monoclinic AgBrCl (P2₁/m, monoclinic), +1% uniaxial strain along [010] | r2SCAN+D3(BJ) (remark: without LO-TO splitting) | top zone-centre optical mode 239 cm^-1
Li3Te (Pm-3m) | TM | mean density of states in a window of roughly ±0.2 eV centred on E_F 0.155 states/eV per atom
hexagonal Ga₂InAs₃ (P6₃mc, hexagonal) | N12 | computed energy band gap 0.00 eV
triclinic Zn₂Cd₄Se₂Te₃S (P1, triclinic), -1% biaxial strain in the (100) plane | Stillinger-Weber (force field) | lowest zone-centre optic mode frequency (negative when imaginary) 65.48 cm^-1